Calculated properties

formula, space group, case, functional, remark, formation energy E_f [eV]
intermetallic RuPt, P4/nmm, "neutral Vac_Ru center, supercell of 36 atoms, under ruthenium-rich conditions", r2SCAN, doubtful, 2.18
ordered PtS0.2Se1.8, P3m1, "neutral Vac_Se center (site 1 of 9), pure-element reservoirs, 45-atom supercell", rVV10, -, 1.62
barium ruthenium copper oxide (Ba3RuCu2O9), P-3m1, "neutral H_i center, pure-element reservoirs, 30-atom supercell", r²SCAN+D3(BJ)-ATM, doubtful: it includes the strain energy of another functional's geometry, -1.38
Mg2FeGa3, P63/mmc, "neutral Ga-on-Fe antisite, 36-atom cell, from the pure elements", SevenNet-l3i5 (machine-learned potential), -, 0.54